DFT results

Task: estimate the DFT-r2SCAN result for VCrRuSi [F-43m].
Answer: nearest neighbours (Cr–Si) 2.53 Å, nearest neighbours (V–Cr) 2.53 Å and nearest neighbours (V–Ru) 2.53 Å

Q: What does DFT-r2SCAN give for tetragonal K2Au [I4/mcm, tetragonal]?
A: The permittivity at 633 nm (ε1) is 0.94 and the permittivity at 633 nm (ε2) is 2.1.

Task: estimate the DFT-r2SCAN result for SrAg2InGe [Imm2].
Answer: formation energy -0.4 eV/atom

Task: estimate the r2SCAN+rVV10 result for tetragonal AgCd2InSe4 [I-42m, tetragonal].
Answer: field gradient Vzz (Ag) 2.24 ×10²¹ V/m², field gradient's asymmetry (Ag) 0.00, field gradient Vzz (Cd) 0.28 ×10²¹ V/m², field gradient's asymmetry (Cd) 0.00, field gradient Vzz (In) -0.57 ×10²¹ V/m² and field gradient's asymmetry (In) 0.00

Task: estimate the r2SCAN+rVV10 shifted to the HSE06 gap result for orthorhombic RbLa2AgS4 [Cmcm, orthorhombic].
Answer: refractive index at long wavelengths 2.32, electronic permittivity 5.38, refractive index at 589 nm 2.46, birefringence at long wavelengths 0.077, birefringence at 589 nm 0.096 and onset of direct absorption at 1 per μm 3.36 eV

Q: What does DFT-r2SCAN give for orthorhombic Pd14CuAg [Amm2, orthorhombic]?
A: The states at the Fermi level is 1.07 per eV per atom.

Task: estimate the DFT-r2SCAN result for orthorhombic ZrNbP [Pnma, orthorhombic].
Answer: absorption of a small sphere in water (400 to 700 nm) 13 μm²/μm³ and absorption of a small sphere in water (700 to 1350 nm) 4.6 μm²/μm³

Q: What does r2SCAN+rVV10 give for TiSe2 [R-3m]?
A: The interband ε2 (0.5 eV) is 2.7, the interband ε2 (0.75 eV) is 10, the interband ε2 (1 eV) is 12, the interband ε2 (1.25 eV) is 12, the interband ε2 (1.5 eV) is 31 and the interband ε2 (2 eV) is 6.8.

Task: estimate the DFT-r2SCAN result for cubic Co2ZrIn [Fm-3m, cubic].
Answer: log moment slope with log volume 1.33 and hydrostatic bulk modulus 135 GPa

Task: estimate the DFT-r2SCAN result for monoclinic Ti6CN3 [P2_1/m, monoclinic].
Answer: volume 11 Å³/atom

Task: estimate the DFT-r2SCAN result for rhombohedral YMgZn17 [R3m, rhombohedral].
Answer: reflectance (450 nm) 74 %, reflectance (550 nm) 71 %, reflectance (633 nm) 67 % and reflectance (650 nm) 66 %

Q: What does r2SCAN+rVV10 give for monoclinic Hf2AsSe6 [C2/m, monoclinic]?
A: The states at Fermi level with spin-orbit coupling is 0.36 per eV per atom.

Task: estimate the DFT-r2SCAN result for orthorhombic Ca2MgIr2 [Immm, orthorhombic].
Answer: plasma frequency 4.12 eV, rms Fermi velocity 5.18 ×10⁵ m/s, resistivity times mean free path 16.6 ×10⁻¹⁶ Ω m², lowest plasma frequency 2.78 eV, highest plasma frequency 5.58 eV and resistivity times mean free path along best axis 9.99 ×10⁻¹⁶ Ω m²

Task: estimate the DFT-r2SCAN result for K2Nb3O5Cl7 [C2/c].
Answer: electrons per atom (filled shells, K 3p) 6.0, band centre from the valence band top (filled shells, K 3p) -11.40 eV, electrons per atom (filled shells, Nb 4d) 2.6, band centre from the valence band top (filled shells, Nb 4d) -3.28 eV, electrons per atom (filled shells, O 2p) 4.7 and band centre from the valence band top (filled shells, O 2p) -2.54 eV

Q: What does DFT-r2SCAN give for tetragonal Ni2RuInC [P4/mmm, tetragonal]?
A: The mean Bader basin volume (Ni) is 11.1 Å³, the mean Bader basin volume (Ru) is 15.0 Å³, the mean Bader basin volume (In) is 15.3 Å³ and the mean Bader basin volume (C) is 8.1 Å³.

Q: What does DFT-r2SCAN give for Zr2PdPtSn2 [Pm]?
A: The electrons per atom (filled shells, Sn 5s) is 1.4, the band centre from the valence band top (filled shells, Sn 5s) is -7.57 eV, the electrons per atom (filled shells, Sn 5p) is 3.1 and the band centre from the valence band top (filled shells, Sn 5p) is -2.50 eV.